{"compound": "AsIn4NP2", "space_group": "No. 160", "system": "(11-20) surface plane, 8.1 Å thick film", "method": "PBEsol", "surface formation energy [J/m^2]": 0.47}
{"compound": "tantalum pentoxide", "space_group": "No. 65", "system": "(010) surface plane, 12.9 Å thick film", "method": "HSE06@PBE", "ionisation energy [eV]": 6.79}
{"compound": "Cu2Te2Tl", "space_group": "No. 139", "method": "LDA", "N(E) within ~0.4 eV of E_F [states/eV per atom]": 0.382}
{"compound": "Ba2Sn", "space_group": "Pnma", "system": "(010) surface, 11.1 Å film", "method": "MACE-MPA-0 (machine-learned potential)", "surface formation energy [J/m^2]": 0.39}
{"compound": "GeSb2Se4", "space_group": "No. 160", "system": "2D form, 1-layer", "method": "r²SCAN+rVV10", "remark": "doubtful", "conduction band minimum below the vacuum level [eV]": 4.70}
{"compound": "CoPtGeSi", "space_group": "P21", "system": "(001) surface, 5.5 Å film", "method": "revPBE", "remark": "doubtful: it includes the strain energy of another functional's geometry", "surface formation energy [J/m^2]": 0.83}
{"compound": "ilmenite cadmium metastannate", "space_group": "No. 148", "system": "(0001) surface plane, 10.0 Å thick film", "method": "PBE", "conduction band minimum below the vacuum level [eV]": 4.67}
{"compound": "C6MoSi2Ti3", "space_group": "No. 5", "method": "PET-OMAD-S (machine-learned potential)", "atomic volume [Å^3/atom]": 12.0}
{"compound": "CsSn2Cl5", "space_group": "I4/mcm", "method": "r2SCAN", "E_form [eV/atom]": -1.48}
{"compound": "AlHfPd", "space_group": "No. 216", "system": "(110) surface plane, 6.5 Å thick film", "method": "AM05", "N(E) within ~0.2 eV of E_F [states/eV per atom]": 1.045}
{"compound": "monoclinic gallium(III) selenide", "system": "neutral Ga vacancy (V_Ga) (site 1 of 2), calculated in a cell of 30 atoms", "method": "PBEsol", "mean outward NN displacement Δr around the defect [Å]": 0.021, "largest displacement of a host atom [Å]": 0.754}
{"compound": "scheelite zirconium germanate", "system": "(001) surface plane, 5.3 Å thick film", "method": "PBE+rVV10L", "remark": "doubtful: it includes the strain energy of another functional's geometry", "surface formation energy [J/m^2]": 1.04}
{"compound": "Ag6Cu8NiPt", "space_group": "No. 6", "method": "r²SCAN+rVV10", "remark": "doubtful: it includes the strain energy of another functional's geometry", "energy relative to the composition-weighted average of PtAg3Cu4 and NiAg3Cu4 in their R3m forms [meV/atom]": -8.808}
{"compound": "In4Se3S", "space_group": "P21", "method": "PBEsol", "calculated density [g/cm3]": 6.092, "average distance from each atom to its closest neighbor [Å]": 2.594, "lattice parameter a [Å]": 6.034, "b [Å]": 10.94, "c-axis length [Å]": 6.040, "β (conventional cell) [°]": 95.03}
{"compound": "IrPtSi2", "space_group": "No. 11", "method": "PBEsol", "N(E) within ~0.4 eV of E_F [states/eV per atom]": 0.158}
{"compound": "2H-tungsten disulfide", "method": "r²SCAN+rVV10", "remark": "doubtful: it includes the strain energy of another functional's geometry", "E_form [eV/atom]": -0.97, "measured": "formation enthalpy -259.41 kJ/mol (298 K)"}
{"compound": "2H β-gallium selenide", "system": "2D form, number of layers: 4", "method": "MS2", "ionisation energy [eV]": 5.46, "measured": "GaSe (phase not stated): ionisation energy 5.4 eV"}
{"compound": "HfZrO4", "space_group": "P21", "system": "(100) surface, 10.2 Å film", "method": "r2SCAN", "surface formation energy [J/m^2]": 1.80}
{"compound": "hafnium ditelluride", "space_group": "No. 164", "system": "Ti-on-Hf substitution (Ti_Hf), 1 out of 9", "method": "PBE+D3(BJ)", "lattice parameter a [Å]": 3.863, "c-axis length [Å]": 6.544, "avg. dopant–NN distance (6 neighbors) [Å]": 2.800, "relative change in volume per atom [%]": -1.286}
{"compound": "GeSi9", "space_group": "No. 8", "system": "neutral Si vacancy (V_Si) (site 2 of 9), 30-site supercell, μ_Si at the Si-rich limit", "method": "SCAN", "remark": "doubtful: it includes the strain energy of another functional's geometry", "formation energy [eV]": 4.26}
{"compound": "GaIn5Se3Te3", "space_group": "No. 8", "method": "vdW-DF-C09", "computed smallest direct gap [eV]": 0.328}
{"compound": "PtGa4", "space_group": "Ccce", "system": "(110) surface, 10.1 Å film", "method": "r2SCAN", "remark": "doubtful: it includes the strain energy of another functional's geometry", "surface formation energy [J/m^2]": 0.79}
{"compound": "HfSSe", "space_group": "P3m1", "system": "sheet, 3 layers", "method": "HSE06", "remark": "doubtful", "conduction band minimum below the vacuum level [eV]": 4.82}
{"compound": "Au2In3Sn", "space_group": "No. 160", "system": "(11-20) surface plane, 4.6 Å thick film", "method": "PET-OMAD-S (machine-learned potential)", "surface formation energy [J/m^2]": 0.63}